amorphous Ta2O5 with 4.7×10¹⁴ OH/cm², reaction O-H* + Mo(cht)(CO)3 → O-Mo(CO)3(cht·H)* (Mo(cht)(CO)3 = tricarbonyl(cycloheptatriene)molybdenum), A = 1.27 nm² per cell by rev-vdW-DF2//r2SCAN+rVV10 (remark: not checked against measurements; one patch of a glass that a learned potential made; the slab has a lower form) => energy of the adsorbed products relative to the separated reactants -0.77 eV
the reaction NH3* → NH2* + H* on Rh(111) precovered with 6.0 NH per nm², 1.01 nm² cell by RPBE//rev-vdW-DF2 (remark: not checked against measurements) => reaction energy relative to isolated adsorbed species, without coadsorbate interactions 0.38 eV